| formula | symmetry | method | effective magnetic moment of the free f ion at 300 K [μB] |
|---|---|---|---|
| UIrPtAlSi | P4/nmm | the free ion's multiplets | 3.7 |
| La₃SmAl₂ | Fmm2 | the free ion's multiplets | 1.6 |
| Eu3(AsO4)2 | R-3m | the free ion's multiplets | 7.9 |
| EuBiO₄ | Fddd | the free ion's multiplets | 3.1 |
| anti-Th3P4-type Sm₄Bi₃ | - | the free ion's multiplets | 1.6 |
| SmTlPb₂ | I4/mmm | the free ion's multiplets | 1.6 |
| YbAs₂O₄Cl | Pnc2 | the free ion's multiplets | 4.5 |
| SmCu₅Sn | Pnma | the free ion's multiplets | 1.6 |
| Li₂EuAlO₄ | I4̄2m | the free ion's multiplets | 3.1 |
| Ba₂EuBiO₆ | C2/m | the free ion's multiplets | 3.1 |
| Sm₃Ir₂Si₂ | Cmcm | the free ion's multiplets | 1.6 |
| xenotime-type europium orthophosphate | - | the free ion's multiplets | 3.1 |
| cerium(III) oxychloride | P4/nmm | the free ion's multiplets | 2.6 |
| Sm₃ReC | Pmmm | the free ion's multiplets | 1.6 |
| SmAg₂Sn₂ | I4/mmm | the free ion's multiplets | 1.6 |
| CeNb2O6 | Cmmm | the free ion's multiplets | 2.6 |
| EuRh₂Sb | Cmcm | the free ion's multiplets | 3.1 |
| RbYbI3 | Pnma | the free ion's multiplets | 0.00 |
| RbNaEuNbO₅ | P4/nmm | the free ion's multiplets | 3.1 |
| EuTiO₃Cl | C2/m | the free ion's multiplets | 3.1 |
| ytterbium sesquioxide | C2/m | the free ion's multiplets | 4.5 |
| EuSb₂O₄Cl | P4/mmm | the free ion's multiplets | 3.1 |
| hexagonal gadolinium sesquioxide | P3̄m1 | the free ion's multiplets | 7.9 |
| EuScO₃ | R3c | the free ion's multiplets | 3.1 |